Simulation summary

rev-vdW-DF2 gives the reaction BH3* + Br* → BH2* + HBr* on Mo(110) precovered with 6.2 Br per nm² (1.12 nm² cell) (remark: the barrier may be too high, as the path starts above the reactants' lowest state) a r(B···H) of the scissile bond in the transition structure of 1.52 Å, a transition-state H–Br distance for the bond being formed of 1.76 Å, a ν_imag of the transition state (magnitude, slab frozen) of 620 cm-1, a net charge on the adsorbate at the saddle point (Bader partitioning) of -0.95 e and a change in forward activation energy on including zero-point energy of -0.16 eV.